CoAu4Cu3 (P3m1) by PET-OMat-S (machine-learned potential) (remark: without LO-TO splitting) => highest-frequency Γ mode without LO–TO splitting 225 cm-1
W3Cu2Al4 (C2/m) by DFT (PBEsol) => DOS within ~0.2 eV of EF 0.610 states/eV per atom
AgInTeS (I2_12_12_1), -1% uniaxial strain along [100] by DFT (PBEsol) (remark: doubtful: the gap is so narrow that the bands may be crossed or inverted) => calculated lowest direct band-gap energy E_dir 0.128 eV
TaNb10 (C2/m), at 10 GPa by PET-OMat-S (machine-learned potential) => volume 17.3 Å3/atom